Computed values

r2SCAN run on BCoNi (110) [Ima2] finished: surface energy per unit area = 2.6 J m⁻²
PBEsol run on As2Be2O7 (110) [Cmmm] finished: surface energy per unit area = 0.4 J m⁻²
r2SCAN run on Au4ZnGa7 [P-43m], (221) surface finished: surface energy per unit area = 0.8 J m⁻²
r2SCAN run on Cs2CuNbS4 (130) [Imm2] finished: surface energy per unit area = 0.2 J m⁻²
r2SCAN run on Co4LiMg3Mn8S16 (100) [P-4m2] finished: surface energy per unit area = 0.7 J m⁻²
PBEsol run on MgMo3N6V (11-24) [P-6c2] finished: surface energy per unit area = 2.3 J m⁻²
r2SCAN run on Al2MnMo2Ru3 (111) [Pn-3m] finished: surface energy per unit area = 2.5 J m⁻²
r2SCAN+rVV10 run on In13P11S3 (0001) [P3] (remark: may be polar) finished: surface energy per unit area = 0.8 J m⁻²
r2SCAN+D4 run on TeO2 (tellurium dioxide) [P2_1/m], (010)-oriented surface finished: surface energy per unit area = 0.3 J m⁻²
r2SCAN run on ReSiZr (112) [Pnma] (remark: perhaps lowered by a distortion) finished: surface energy per unit area = 2.1 J m⁻²
r2SCAN run on NiBe (nickel beryllide) [P2_13], (312)-oriented surface, non-spin-polarized finished: surface energy per unit area = 2.5 J m⁻²
r2SCAN run on Fe4PdRu3 (0001) [P-6m2] finished: surface energy per unit area = 2.2 J m⁻²
r2SCAN run on RuReO4 [Pnc2], (011) surface finished: surface energy per unit area = 1.4 J m⁻²
r2SCAN run on Hf2O2Pb (102) [I4/mmm] finished: surface energy per unit area = 1.1 J m⁻²
PBEsol run on CoRe3 (211) [Pm-3n], non-spin-polarized finished: surface energy per unit area = 3.2 J m⁻²
r2SCAN run on Ga3MnTi4 (100) [P4/mmm] finished: surface energy per unit area = 1.9 J m⁻²
r2SCAN run on GaTi2TaO8 [Pc], (010) surface finished: surface energy per unit area = 1.0 J m⁻²
r2SCAN run on KAg(NO3)F [P212121], (100) surface finished: surface energy per unit area = 0.3 J m⁻²
r2SCAN run on MgO6Os2 (10-11) [P321] finished: surface energy per unit area = 1.6 J m⁻²
r2SCAN run on Rb3SiTe3 [C2/m], (001) surface finished: surface energy per unit area = 0.3 J m⁻²
r2SCAN run on Al3Pt2Si (201) [Pmma] finished: surface energy per unit area = 1.3 J m⁻²
r2SCAN run on B2Ba2F14Si (10-14) [R3] finished: surface energy per unit area = 0.3 J m⁻²
r2SCAN run on Rh2O3 (rhodium(III) oxide) [Immm], (150)-oriented surface finished: surface energy per unit area = 1.4 J m⁻²
PBEsol run on ordered Zr0.5Ti0.5Mn2 (110) [F-43m] finished: surface energy per unit area = 3.0 J m⁻²